Task: estimate the PET-OMAD-S (machine-learned potential) result for Ir2Si (No. 225).
Answer: arithmetic mean of the Voigt and Reuss shear moduli 72.75 GPa, polycrystalline Young's modulus (Hill) 200.1 GPa, elastic constant C11 458.2 GPa, elastic constant C12 172.6 GPa, elastic constant C44 44.66 GPa and isotropic Poisson ratio (VRH) 0.376

Task: estimate the SevenNet-l3i5 (machine-learned potential) result for Pd8NiPt3 (P1).
Answer: arithmetic mean of the Voigt and Reuss shear moduli 51.90 GPa, polycrystalline Young's modulus (Hill) 142.1 GPa, ω_max(Γ) of the simulation cell 190.3 cm^-1, isotropic Poisson ratio (VRH) 0.369, longitudinal sound speed in the polycrystalline material 4.287 km s⁻¹ and transverse elastic wave velocity in the polycrystal 1.953 km s⁻¹

Q: What does PET-MAD-S 1.6 (machine-learned potential) give for GaAl2As3 (No. 6)?
A: The arithmetic mean of the Voigt and Reuss shear moduli is 39.87 GPa, the polycrystalline Young's modulus (Hill) is 99.81 GPa, the isotropic Poisson ratio (VRH) is 0.252 and the empirical-model Hv is 6.020 GPa.

Q: What does PET-OMat-S (machine-learned potential) give for Y2Au2Bi (No. 127)?
A: The arithmetic mean of the Voigt and Reuss shear moduli is 22.39 GPa, the polycrystalline Young's modulus (Hill) is 60.96 GPa, the elastic constant C11 is 94.25 GPa, the elastic constant C12 is 68.40 GPa, the elastic constant C13 is 59.02 GPa and the elastic constant C33 is 97.50 GPa.